Calculated properties

crystal & space group & case & theory & result \\
\hline
monoclinic Ga2S3 & Cc & (010) surface, 13.1 Å film & GGA-PBE & nearest-neighbor distance averaged over all atoms 2.269 angstrom; slab thickness between the outermost nuclei 13.01 angstrom; minimum nearest-neighbour distance 2.192 angstrom \\
TiSiO4 (010) surface & Cmmm, orthorhombic & 15.6 Å thick film & DFT-LDA & nearest-neighbor distance averaged over all atoms 1.803 angstrom; slab thickness between the outermost nuclei 14.88 angstrom; minimum nearest-neighbour distance 1.690 angstrom \\
Ga4AlAs5 & Cm & (11-20) surface, 4.0 Å film & r²SCAN & nearest-neighbor distance averaged over all atoms 2.389 angstrom; slab thickness between the outermost nuclei 2.492 angstrom; minimum nearest-neighbour distance 2.386 angstrom \\
AuIn4 (100) surface & C2/m, monoclinic & 6.1 Å thick film & GGA-PBEsol & nearest-neighbor distance averaged over all atoms 2.821 angstrom; slab thickness between the outermost nuclei 4.851 angstrom; minimum nearest-neighbour distance 2.726 angstrom \\
Al4SiO8 (001) surface & C2/m, monoclinic & 22.1 Å thick film & GGA-PBEsol & nearest-neighbor distance averaged over all atoms 1.769 angstrom; slab thickness between the outermost nuclei 21.46 angstrom; minimum nearest-neighbour distance 1.723 angstrom \\
Co2NiSi6 & I4/mmm & (100) surface, 7.6 Å film & GGA-PBE & nearest-neighbor distance averaged over all atoms 2.314 angstrom; slab thickness between the outermost nuclei 6.027 angstrom; minimum nearest-neighbour distance 2.264 angstrom \\
zinc-blende TlBi (110) surface & - & 7.4 Å thick film & GGA-PBE & nearest-neighbor distance averaged over all atoms 3.017 angstrom; slab thickness between the outermost nuclei 5.484 angstrom; minimum nearest-neighbour distance 3.015 angstrom \\
Mo4GaS8 & F-43m & (001) surface, 9.8 Å film & GGA-PBE & nearest-neighbor distance averaged over all atoms 2.326 angstrom; slab thickness between the outermost nuclei 7.595 angstrom; minimum nearest-neighbour distance 2.279 angstrom \\
ZnSiCS & R3m, rhombohedral & two-dimensional crystal, 1 monolayer & PBE+D3(BJ) & nearest-neighbor distance averaged over all atoms 1.955 angstrom; thickness between the outermost atoms 3.170 angstrom; unit cell dimension a 3.458 angstrom \\
Sc2InN3 & Immm & (001) surface, 19.2 Å film & GGA-PBEsol & nearest-neighbor distance averaged over all atoms 2.181 angstrom; slab thickness between the outermost nuclei 17.61 angstrom; minimum nearest-neighbour distance 2.114 angstrom \\
HfNiSi2 (100) surface & Pmn2_1, orthorhombic & 5.7 Å thick film & GGA-PBEsol & nearest-neighbor distance averaged over all atoms 2.425 angstrom; slab thickness between the outermost nuclei 4.138 angstrom; minimum nearest-neighbour distance 2.285 angstrom \\
cubic Mg2Ge (111) surface & - & 18.4 Å thick film & GGA-PBEsol & nearest-neighbor distance averaged over all atoms 2.735 angstrom; slab thickness between the outermost nuclei 16.20 angstrom; minimum nearest-neighbour distance 2.684 angstrom \\